{"compound": "Cu(100) (clean surface)", "system": "bis(ethylcyclopentadienyl)ruthenium adsorbed on a full inhibitor layer of (dimethylamino)trimethylsilane (bound by SiMe3(NMe2) → SiC5H14N* + ½ H2; 2.0 per nm²), less one molecule per cell,, 1.01 nm² of surface per supercell", "method": "r2SCAN+rVV10", "remark": "crowded by its periodic images", "minimum C(molecule)–Cu(surface) distance [angstrom]": 2.62, "Δz of the precursor's Ru from the undisturbed layer's top heavy atom, positive above it [angstrom]": -0.1, "sum of the Bader net atomic charges over the adsorbed molecule [e]": -0.06}